Computed values

Formula & Space group & System & Theory & Remark & Result \\
\hline
tetragonal La1 Ni1 O2 & P4/mmm, No. 123 & (100) biaxial strain, ε = -2% & HSE06 hybrid DFT & doubtful & ΔE vs. the undeformed cell 10.25 meV atom⁻¹; average in-plane normal stress (+ tensile, − compressive) -6.497 GPa \\
Al2PSb & Pmc21 & +0.5% biaxial strain in the (001) plane & r2SCAN meta-GGA & - & ΔE vs. the undeformed cell 0.613 meV atom⁻¹; average in-plane normal stress (+ tensile, − compressive) 0.792 GPa \\
Z phase (NbCrN) & - & sheared by +4.5% between the [100] and [001] axes & SevenNet-0 (machine-learned potential) & - & ΔE vs. the undeformed cell 3.394 meV atom⁻¹; shear stress σ$_{s}$ 2.243 GPa \\
tetragonal Ga2 Se2 Te1 & I4$_{1}$md, No. 109 & -1% [001] uniaxial strain & r2SCAN meta-GGA & - & ΔE vs. the undeformed cell 0.377 meV atom⁻¹; σ (uniaxial, tension positive) -0.414 GPa \\
triclinic Au1 La3 S6 & P$\bar{1}$, No. 2 & (001) biaxial strain, ε = -3.6% & DFT (PBEsol) & - & ΔE vs. the undeformed cell 20.34 meV atom⁻¹; average in-plane normal stress (+ tensile, − compressive) -3.673 GPa \\
Sn2Ge7Si3 & P3m1 & +3% shear strain between [1-100] and [11-20] & GFN1-xTB (tight binding) & - & ΔE vs. the undeformed cell 1.327 meV atom⁻¹; shear stress σ$_{s}$ 0.690 GPa \\
rock-salt MgSe & Fm-3m & -3% uniaxial strain along [111] & DFT (PBEsol) & - & ΔE vs. the undeformed cell 6.150 meV atom⁻¹; σ (uniaxial, tension positive) -3.182 GPa \\
rhombohedral Li7 O6 Ta1 & R3, No. 146 & (0001) biaxial strain, ε = +2.4% & r²SCAN+rVV10+SOC & - & ΔE vs. the undeformed cell 5.915 meV atom⁻¹; average in-plane normal stress (+ tensile, − compressive) 4.186 GPa \\
cubic Mg2 Si1 & Fm$\bar{3}$m, No. 225 & -1.2% [001] uniaxial strain & PET-OMAD-S (machine-learned potential) & - & ΔE vs. the undeformed cell 0.955 meV atom⁻¹; σ (uniaxial, tension positive) -1.207 GPa \\
tetragonal Al1 As1 In2 Sb2 & I$\bar{4}$m2, No. 119 & (001) biaxial strain, ε = +4.5% & r2SCAN meta-GGA & - & ΔE vs. the undeformed cell 26.95 meV atom⁻¹; average in-plane normal stress (+ tensile, − compressive) 2.955 GPa \\
orthorhombic ordered Cd$_{0.25}$Zn$_{0.75}$S & Amm2, No. 38 & (001) biaxial strain, ε = +0.8% & Stillinger-Weber (force field) & - & ΔE vs. the undeformed cell 0.962 meV atom⁻¹; average in-plane normal stress (+ tensile, − compressive) 0.941 GPa \\
M'-type YTaO$_{4}$ & - & (010) biaxial strain, ε = -0.5% & r2SCAN meta-GGA & - & ΔE vs. the undeformed cell 0.698 meV atom⁻¹; average in-plane normal stress (+ tensile, − compressive) -1.838 GPa \\
trigonal K1 Lu1 Se2 & P$\bar{3}$m1, No. 164 & (10$\bar{1}$0) biaxial strain, ε = -1% & r2SCAN meta-GGA & - & ΔE vs. the undeformed cell 1.574 meV atom⁻¹; average in-plane normal stress (+ tensile, − compressive) -0.906 GPa \\
monoclinic ordered Sc$_{0.5}$Ga$_{0.5}$N & P2/m, No. 10 & (100) biaxial strain, ε = -1.2% & PET-OMAD-S (machine-learned potential) & - & ΔE vs. the undeformed cell 4.240 meV atom⁻¹; average in-plane normal stress (+ tensile, − compressive) -5.561 GPa \\
tetragonal Cu1 Ni1 Si2 Zr1 & I$\bar{4}$m2, No. 119 & -1.2% [100] uniaxial strain & SevenNet-l3i5 (machine-learned potential) & - & ΔE vs. the undeformed cell 0.737 meV atom⁻¹; σ (uniaxial, tension positive) -1.367 GPa \\
alpha-SrSiO$_{3}$ & C2/c, No. 15 & (100) biaxial strain, ε = +0.8% & PET-OMAD-S (machine-learned potential) & - & ΔE vs. the undeformed cell 0.891 meV atom⁻¹; average in-plane normal stress (+ tensile, − compressive) 1.182 GPa \\